{"compound": "Cr2MoVN4", "space_group": "P3m1", "system": "P3m1 order with 4% unlike pairs", "method": "AM05", "remark": "doubtful: it includes the strain energy of another functional's geometry", "relative energy vs. the P-6m2 ordering with 18% heteroatomic pairs [meV/atom]": 9.103}
{"compound": "CrV2WN4", "space_group": "P-6m2", "system": "P-6m2 order with 9% unlike pairs", "method": "MS0", "remark": "doubtful: it includes the strain energy of another functional's geometry", "relative energy vs. the P-6m2 ordering with 18% heteroatomic pairs [meV/atom]": 7.971}